DFT results

## Pb3CdTe2Se2 (space group P2_1/m, No. 11), 2/2 superlattice
LDA results
cell volume per atom: 28.2 Å³ per atom

## Sn2GeSiO8 (space group Cmmm, No. 65)
r2SCAN results
cell volume per atom: 10.3 Å³ per atom

## AlCdC2Ni6 (space group P4/mmm, No. 123), 2/2 superlattice
PBEsol results
cell volume per atom: 10.7 Å³ per atom

## PdRh (space group R-3m, No. 166), 2/2 superlattice
PBEsol results
cell volume per atom: 14.0 Å³ per atom

## SnPbSSe (space group Pmn2_1, No. 31), 4/4 superlattice
rVV10 results
cell volume per atom: 28.3 Å³ per atom

## Zn4Se2TeS (space group Pm), 1 + 1 superlattice
optB88-vdW results
cell volume per atom: 24.7 Å³ per atom

## Mg3Zn3S2Se4 (space group P-4m2, No. 115), 1/1 superlattice
PET-OMat-S (machine-learned potential) results
cell volume per atom: 24.0 Å³ per atom

## LiGaSeS (space group P2/m, No. 10), 1/1 superlattice
LDA results
cell volume per atom: 17.0 Å³ per atom

## YInAlN3 (space group P3m1, No. 156)
PBEsol results
cell volume per atom: 11.7 Å³ per atom

## KLiClI (space group R3m, No. 160)
PBE+D3 results
cell volume per atom: 29.6 Å³ per atom

## WVO4 (space group Pnc2, No. 30)
PBEsol results
remark: doubtful
cell volume per atom: 10.4 Å³ per atom

## Al2GaSb3 (space group I-4m2, No. 119)
MACE-MPA-0 (machine-learned potential) results
cell volume per atom: 29.9 Å³ per atom